Calculated properties

Be4AuV (P-3m1); r2SCAN; calculated electronic band gap 0.00 eV
CaAu2 (Imma); r2SCAN; ΔE_f -0.76 eV/atom